First-principles data

crystal  symmetry  case  method  nearest-neighbor distance of Na at the dislocation core, charge state -1 [Å]  Löwdin charge on Na at the dislocation core in charge state -1 [e]  distance of the lowest-energy site from the dislocation core centre, charge state -1 [Å]  percentage excess in Voronoi volume, in the pristine core, at its preferred site in charge state -1 [%]
SiC  P63mc  Na interstitial at an a-type TED, 4H polytype, b = 1/3⟨11-20⟩, line direction [0001], slip plane (1-100), lowest-energy core found, defect spacing 10.1 Å along the line  r²SCAN  2.25  0.72  0.9  21.5